Computed values

| Formula | System | Functional | Remark | Hydroxylation energy of the stoichiometric interface relative to O₂ and H₂ at 0 K, uncorrected [eV per OH added] |
|---|---|---|---|---|
| ferroelectric Pca2_1 ZrO₂(001) film sandwiched between W(110) electrodes under short-circuit conditions | 8 cation planes thick, bcc W strained to fit the film, abrupt single-domain model, polarization counted from cubic fluorite, with 1/2 O added and 1/2 H added for each outermost cation at its top interface, polarized toward the top interface | r2SCAN+rVV10 | not checked against measurements; includes any change in the interface's reconstruction | -4.52 |
| a shorted capacitor of polar (Pca21) Hf0.5Zr0.5O2 (111) between Pt(111) electrodes | 6 cation planes thick, ordered alloy, fcc Pt strained to fit the film, abrupt single-domain model, polarization counted from cubic fluorite, with 1/2 O added and 1/2 H added for each outermost cation at its top interface, polarized toward the top interface | LDA on r2SCAN+rVV10 geometries | not checked against measurements; an electrode reconstructed; an electrode reconstructed in the reference capacitor; includes any change in the interface's reconstruction | -2.75 |